Simulation summary

HSE06 (partly with r2SCAN force constants) + T-matrix and Boltzmann transport gives Cr on C's site in C (Fd-3m) (charge -1, 1 unpaired electron, no free-carrier scattering, 1e20 defects/cm³, 300 K, relaxation-time approximation) (remark: the same calculation in r2SCAN missed its lab check on dopants that give free carriers; leaves out scattering by the defect's spin or reorientation; rough, as its electronic state depends on the k-points) a phonon frequency (below which 50% of the heat is carried) of 5.3 THz and a phonon mean free path (below which 50% of the heat is carried) of 1200 nm.

PBEsol (partly with r2SCAN force constants) + T-matrix and Boltzmann transport predicts that interstitial Zn in zinc-blende AlP (F-43m) (charge +2, no free-carrier scattering, 1e20 defects/cm³, 300 K, relaxation-time approximation) (remark: the same calculation in r2SCAN missed its lab check on dopants that give free carriers; the defect's scattering is probably a little low) has a phonon frequency (below which 50% of the heat is carried) of 1.8 THz and a phonon mean free path (below which 50% of the heat is carried) of 320 nm.

r2SCAN + T-matrix and Boltzmann transport gives a Ge-for-Te substitution in cubic ZnTe (charge -2, no free-carrier scattering, 1e20 defects/cm³, 300 K, relaxation-time approximation) (remark: this method missed its lab check on dopants that give free carriers; the defect's scattering is probably a little low; the change in the bonds probably reaches beyond the atoms calculated) a phonon frequency (below which 50% of the heat is carried) of 0.94 THz and a phonon mean free path (below which 50% of the heat is carried) of 420 nm.

r2SCAN + T-matrix and Boltzmann transport gives Mg on C's site in 3C-SiC (F-43m) (charge +1, 1 unpaired electron, Mg relaxed off the site, like an interstitial beside a vacancy, no free-carrier scattering, 1e20 defects/cm³, 300 K, relaxation-time approximation) (remark: this method missed its lab check on dopants that give free carriers; the defect's scattering is probably a little low; leaves out scattering by the defect's spin or reorientation; may not be converged in the phonon mesh; rough, as its electronic state depends on the k-points) a phonon frequency (below which 50% of the heat is carried) of 1.7 THz and a phonon mean free path (below which 50% of the heat is carried) of 2900 nm.

r2SCAN + T-matrix and Boltzmann transport predicts that La on Be's site in wurtzite BeO (P63mc) (charge +1, no free-carrier scattering, 1e20 defects/cm³, 300 K, relaxation-time approximation) (remark: this method missed its lab check on dopants that give free carriers; the defect's scattering is probably a little low) has a phonon frequency (below which 50% of the heat is carried) of 10 THz and a phonon mean free path (below which 50% of the heat is carried) of 30 nm.

PBEsol (partly with r2SCAN force constants) + T-matrix and Boltzmann transport gives a N interstitial defect in alpha-Al2O3 (charge +3, no free-carrier scattering, 1e20 defects/cm³, 300 K, relaxation-time approximation) (remark: the same calculation in r2SCAN missed its lab check on dopants that give free carriers; the defect's scattering is probably a little low) a phonon frequency (below which 50% of the heat is carried) of 3.7 THz and a phonon mean free path (below which 50% of the heat is carried) of 68 nm.